Calculated properties

SCAN0 run on SiC (P3m1) finished: theoretical smallest direct gap = 4.923 eV, median energy of the optical transitions = 9.724 eV; vs measured: SiC (cubic, F-43m): smallest direct gap 6.0 eV (300 K)
mBEEF run on Si₅Sn (#21), lattice fixed to that of GeSi₅ finished: theoretical smallest direct gap = 0.707 eV
HSE06 run on Ca2HfO4 (I4/mmm) finished: theoretical smallest direct gap = 5.374 eV, hole mass (harmonic mean over directions) = 1.359 m_e
HSE06 run on double perovskite Ba₂MoO₆Zn finished: theoretical smallest direct gap = 3.785 eV, median energy of the optical transitions = 9.223 eV
B3LYP+SOC run on C2H18CdN2O12S2 (P-1), at 1.5 GPa finished: theoretical smallest direct gap = 7.029 eV
HSE06 run on Al₂SeSi (#122), 4 GPa finished: theoretical smallest direct gap = 1.899 eV
HSE06 run on Al₄AsGa₂P₅ (#156), ε_biax = -4.5% in the (0001) plane finished: theoretical smallest direct gap = 2.741 eV, median energy of the optical transitions = 5.878 eV, energy relative to the unstrained cell = 57.14 meV/atom, mean in-plane stress, positive in tension = -10.14 GPa
DD-r²SCANH run on C2H6Hg (P21/c), at 1 GPa finished: theoretical smallest direct gap = 6.774 eV